Computed values

- CHNC adsorbed on the Ru(10-11) surface: rev-vdW-DF2 shortest C–Ru bond length between adsorbate and surface 2.01 Å, shortest N–Ru bond length between adsorbate and surface 2.07 Å, longest C-N bond length in the adsorbate 1.42 Å, C–H bond length in the adsorbate 1.10 Å